Calculations on BaSrSi3 in Amm2, #38 with PBEsol (remark: doubtful: the cell and its end members may not have kept one structure) yield a Sr2Si3–Ba2Si3 mixing energy (Cmcm endmembers as reference) of 10.85 meV atom⁻¹.